r2SCAN + T-matrix and Boltzmann transport gives a substitutional Ga impurity at the C site in 4H-SiC (4H polytype, hexagonal (h) C site, neutral, 1 unpaired electron(s), 1e20 defects/cm³, 300 K, relaxation-time approximation) (remark: this method missed its lab check; leaves out scattering by the defect's spin or reorientation; rough, as its electronic state depends on the k-points) a phonon frequency at 50% cumulative lattice thermal conductivity of 2.4 THz and a MFP below which phonons contribute 50% of the lattice thermal conductivity of 1500 nm.

r2SCAN + T-matrix and Boltzmann transport predicts that a substitutional Cr impurity at the In site in bixbyite In$_2$O$_3$ (indium site with C2 site symmetry, charge-neutral, 3 unpaired electrons, 1e20 defects per cm³, 300 K, RTA) (remark: this method missed its lab check; leaves out scattering by the defect's spin or reorientation) has a phonon frequency at 50% cumulative lattice thermal conductivity of 1.5 THz and a MFP below which phonons contribute 50% of the lattice thermal conductivity of 120 nm.